{"formula": "C2 Hg1 Na2 O6", "sg": "R-3, no. 148", "xc": "r²SCAN", "mean electron effective mass [electron masses]": 0.71}
{"formula": "YTiSbO6", "sg": "P-31c", "xc": "r²SCAN", "mean electron effective mass [electron masses]": 1.70}
{"formula": "Ag1 Fe1 La1 Mg1 O6", "sg": "Pc, no. 7", "xc": "r²SCAN+U", "mean electron effective mass [electron masses]": 1.80}
{"formula": "Ba3 Fe2 O5 Te1", "sg": "P4/mmm, no. 123", "xc": "r²SCAN", "mean electron effective mass [electron masses]": 18.00}
{"formula": "Be1 F6 K1 Sc1", "sg": "P21/m, no. 11", "xc": "r²SCAN", "mean electron effective mass [electron masses]": 8.80}
{"formula": "Ca2 F6 Zn1", "sg": "P21/c, no. 14", "xc": "r²SCAN", "mean electron effective mass [electron masses]": 0.59}
{"formula": "Cs2 O12 Pd1 Pu3", "sg": "C2/m, no. 12", "xc": "r²SCAN", "mean electron effective mass [electron masses]": 2.80}
{"formula": "KBrF2", "sg": "R-3m", "xc": "r²SCAN", "mean electron effective mass [electron masses]": 1.20}
{"formula": "In2WO6", "sg": "P42/mnm", "xc": "r²SCAN", "mean electron effective mass [electron masses]": 0.65}
{"formula": "C13H13AgN4O3S", "sg": "P-1, no. 2", "xc": "r²SCAN+rVV10", "mean electron effective mass [electron masses]": 6.40}
{"formula": "Nb1 O7 Si2 Sr1", "sg": "C2, no. 5", "xc": "r²SCAN", "mean electron effective mass [electron masses]": 6.00}
{"formula": "Bi2 Cs2 Rb1 Tl1", "sg": "Ibam, no. 72", "xc": "r²SCAN+rVV10", "mean electron effective mass [electron masses]": 0.13}
{"formula": "C14H12O2", "sg": "P-1", "xc": "r²SCAN+rVV10", "mean electron effective mass [electron masses]": 4.20}
{"formula": "osmium oxide tetrafluoride (OsOF4)", "sg": "P212121, no. 19", "xc": "r²SCAN+rVV10", "mean electron effective mass [electron masses]": 11.00}
{"formula": "monoclinic caesium zinc phosphate", "xc": "r²SCAN", "mean electron effective mass [electron masses]": 0.47}
{"formula": "K2UO2Se2", "sg": "C2/m", "xc": "r²SCAN", "mean electron effective mass [electron masses]": 10.00}
{"formula": "C5H3CdN5O2", "sg": "P21/c, no. 14", "xc": "r²SCAN+rVV10", "mean electron effective mass [electron masses]": 9.40}
{"formula": "YSbO4", "sg": "I41/a", "xc": "r²SCAN", "mean electron effective mass [electron masses]": 0.45}
{"formula": "ZCTC (CdZn(SCN)4)", "sg": "I-4, no. 82", "xc": "r²SCAN", "mean electron effective mass [electron masses]": 3.10}
{"formula": "As3 H2 Na1 O9", "sg": "P-1, no. 2", "xc": "r²SCAN", "mean electron effective mass [electron masses]": 0.55}
{"formula": "chromium dibromide (CrBr2)", "sg": "C2/m, no. 12", "xc": "r²SCAN+U+rVV10", "mean electron effective mass [electron masses]": 6.90}
{"formula": "Fr2CaBr2Cl2", "sg": "I4/mmm", "xc": "r²SCAN+rVV10", "mean electron effective mass [electron masses]": 0.36}
{"formula": "Pu1 Se8 Tl4 Y3", "sg": "R-3m, no. 166", "xc": "r²SCAN+rVV10", "mean electron effective mass [electron masses]": 11.00}
{"formula": "Ti3Ni4Sb4", "sg": "I-42m", "xc": "r²SCAN", "mean electron effective mass [electron masses]": 1.20}